Computed values

Calculations on tetragonal NiK2F5 (space group P4/mmm, tetragonal) (double counting: following, kelvin: 600) with PBEsol+DMFT at 600 K with no U on the anions yield a relative DMFT spectral weight of the magnetic ions at the poorer gap edge (taken as 0 for no gap or a gap set by a wide band) of 0.0 %.
Calculations on Zintl phase TlNa with r2SCAN meta-GGA yield a ρ_calc of 7.19 g/cm³, an E_compound − E_competing phases of -15 meV atom⁻¹, an atomization energy per atom of 1.75 eV per atom and a total DOS at the Fermi energy of 0.26 per eV per atom.
With GGA-PBE, we obtain for tetragonal Co2NdGe2 (space group I4/mmm, tetragonal) (remark: 4f moments left out) a net spin moment of 0.00 μ_B/atom.
Calculations on Hf2InC MAX phase (space group P63/mmc) with r2SCAN meta-GGA yield a shear modulus G of 101.1 GPa and a Young's modulus (Y) of 244 GPa.
With r2SCAN meta-GGA, we obtain for EuPd2Si2 (space group I4/mmm) a net spin moment of 0.00 μ_B/atom.
With GGA-PBE, we obtain for trigonal Fe5Cr3Ge3 (space group P3m1, trigonal) a ρ_calc of 8.09 g/cm³, an E_compound − E_competing phases of 83 meV atom⁻¹, an atomization energy per atom of 4.40 eV per atom and a total DOS at the Fermi energy of 0.85 per eV per atom.
With r2SCAN meta-GGA, we obtain for trigonal Mn2As2O7 (space group P-31m, trigonal) a ρ_calc of 3.88 g/cm³, an E_compound − E_competing phases of 79 meV atom⁻¹ and an atomization energy per atom of 4.51 eV per atom.
Calculations on orthorhombic Fe2MnO2F4 (space group Pbcn, orthorhombic) with r²SCAN+U+rVV10 yield a volume per atom of 11.3 Å^3/atom.
With r2SCAN meta-GGA, we obtain for orthorhombic RhYB4 (space group Pbam, orthorhombic) a theoretical energy band gap of 0.00 eV.
Calculations on triclinic W2Mn3Sr3O12 (space group P1, triclinic) with r²SCAN+U yield a net spin moment of 0.00 μ_B/atom.
Calculations on LuYF6 (space group P-1) with r2SCAN meta-GGA yield a formation energy of -4.42 eV per atom.
Calculations on MnFeAl2 (space group I4/mmm) with r2SCAN meta-GGA yield a ρ_calc of 5.12 g/cm³, an atomization energy per atom of 4.06 eV per atom and a total DOS at the Fermi energy of 0.479 per eV per atom.
Calculations on trigonal Ba6Cs3Ge2Cl7 (space group P-31m, trigonal) with r²SCAN+rVV10 yield a formation energy of -1.97 eV per atom.
Calculations on monoclinic PbTlO2Cl (space group P21/m, monoclinic) with HSE06 hybrid DFT yield a theoretical energy band gap of 2.32 eV.
With r²SCAN+rVV10, we obtain for SrSnI4 (space group C2/m) a formation energy of -1.22 eV per atom.
Calculations on monoclinic NiMnO5P (space group C2/c, monoclinic) with r²SCAN+U yield a ρ_calc of 4.31 g/cm³.